DFT results

According to GGA-PBE, Pb substituting for Ga in Y2ScGaN4 (R3m) (1 in 4) (remark: doubtful: it includes the strain energy of another functional's geometry) has a substitution energy of 2.65 eV.
According to GGA-PBE, an Au-on-Mg substitution (AuMg) (next to 8 Mg) in CaMg3 (Fm-3m) (substituted fraction x = 1/24) (remark: doubtful: it includes the strain energy of another functional's geometry) has a substitution energy of -0.57 eV.
At the GGA-PBE level, a C-on-N substitution (CN) (site 2 of 4) in ordered Ta0.5Nb0.5N (Pmm2) (substituted fraction x = 1/12) (remark: doubtful: it includes the strain energy of another functional's geometry) shows a substitution energy of 1.66 eV.
At the GGA-PBE level, an O-on-N substitution (ON) (next to 3 Mg and 2 Sn) in MgSnN2 (P-6m2) (substituted fraction x = 1/16) shows a substitution energy of -3.79 eV.
At the PET-OMat-S (machine-learned potential) level, a Ge-on-P substitution (GeP) in SrZn2P2 (P-3m1) (substituted fraction x = 1/12) shows a substitution energy of 1.60 eV.
According to PET-OMat-S+D3(BJ) (machine-learned potential), a Br-on-S substitution (BrS) in ordered InTe0.5Se0.25S0.25 (P3m1) (substituted fraction x = 1/4) has a substitution energy of 0.14 eV.
According to GGA-PBE, a P-on-S substitution (PS) in a sheet of TaS2 (substituted fraction x = 1/24) has a substitution energy of 1.89 eV.
At the LDA level, a Bi-on-Si substitution (BiSi) in ordered CdGe0.5Si0.5O3 (R3) (substituted fraction x = 1/4) (remark: doubtful: it includes the strain energy of another functional's geometry) shows a substitution energy of 6.53 eV.
At the LDA level, Al substituting for Sn (next to 6 Ag and 3 Sc) in ScAgSn (P31m) (1 in 9) (remark: doubtful: it includes the strain energy of another functional's geometry) shows a substitution energy of -0.10 eV.
At the GGA-PBE level, Nb substituting for W (site 2 of 4) in W4Se5Te3 (P3m1) (1 in 12) (remark: doubtful: it includes the strain energy of another functional's geometry) shows a substitution energy of -1.17 eV.
At the PET-OMat-S (machine-learned potential) level, a Sb-on-S substitution (SbS) (next to 3 W) in WNbS2Se2 (P3m1) (substituted fraction x = 1/8) (remark: doubtful: it includes the strain energy of another functional's geometry) shows a substitution energy of 1.94 eV.
At the GGA-PBE level, Zn substituting for Al in Ag2GaAlO4 (P-3m1) (1 in 4) shows a substitution energy of 5.18 eV.
At the GGA-PBEsol level, Ga substituting for Ge (next to 1 C) in Ge3Si2C (Cm) (1 in 18) shows a substitution energy of -0.19 eV.
At the PET-OMAD-S (machine-learned potential) level, a Ge-on-In substitution (GeIn) (site 1 of 3) in ordered In0.6Al0.4As0.8Sb0.2 (P1) (substituted fraction x = 1/9) shows a substitution energy of 0.67 eV.
According to PET-OMat-S (machine-learned potential), an Ag-on-Cd substitution (AgCd) in ordered Cd0.5Zn0.5S0.5Se0.5 (Pmm2) (substituted fraction x = 1/8) has a substitution energy of 1.31 eV.
At the TPSS level, Se substituting for S (site 3 of 6) in HgZnS2 (Cm) (1 in 18) (remark: doubtful: it includes the strain energy of another functional's geometry) shows a substitution energy of -0.02 eV.
According to r²SCAN+D3(BJ)-ATM, Bi substituting for Sb (site 1 of 3) in In2AsSb (P3m1) (1 in 9) (remark: doubtful: it includes the strain energy of another functional's geometry) has a substitution energy of 0.44 eV.
At the GGA-PBEsol level, Mn substituting for Ti (site 1 of 3) in WTi3Si4 (Pmm2) (1 in 12) shows a substitution energy of 0.56 eV.
At the r²SCAN level, a Pb-on-In substitution (PbIn) in Y3In2N5 (R-3m) (substituted fraction x = 1/6) shows a substitution energy of 2.38 eV.
At the r²SCAN level, B substituting for C in 2H-SiC (P63mc) (under +1.5% of biaxial strain in the (0001) plane, 1 in 18) (remark: doubtful: it includes the strain energy of another functional's geometry) shows a substitution energy of 2.40 eV.
At the r²SCAN level, a Ga-on-Si substitution (GaSi) (next to 1 Ge and 3 Si) in ordered Si0.5Ge0.5 (R3m) (+0.5% (0001) biaxial strain ({111} of the parent cubic lattice), 1 out of 16 replaced) (remark: doubtful) shows a substitution energy of 0.29 eV.
At the r²SCAN level, a Ga-on-Zn substitution (GaZn) in NaZnSb (P4/nmm) (substituted fraction x = 1/8) shows a substitution energy of 0.35 eV.
According to r²SCAN, a Cr-on-Mo substitution (CrMo) (site 3 of 3) in W2Mo5 (C2/m) (substituted fraction x = 1/20) (remark: doubtful: it includes the strain energy of another functional's geometry) has a substitution energy of 0.64 eV.
At the LDA level, a Zn-on-Li substitution (ZnLi) in rocksalt LiCl (substituted fraction x = 1/27) (remark: doubtful: it includes the strain energy of another functional's geometry) shows a substitution energy of 4.12 eV.